First-principles data

| crystal | symmetry | method | density [g/cm³] | energy above competing phases [meV/atom] | cohesive energy [eV/atom] | measured |
|---|---|---|---|---|---|---|
| MgB7 | Imma | r2SCAN+rVV10 | 2.64 | -32 | 5.90 | density = 2.59 g/cm³ (MgAlB14 type, powder) |